Simulation summary

[r²SCAN+U] Co1 F6 Li1 Pd1 [P4_2nm]: m_h (∥ ab) = 3.7 mₑ
[r²SCAN] Ag1 La1 O1 S1 [P4bm]: m_h (∥ ab) = 0.74 mₑ, hole effective mass along c = 1.5 mₑ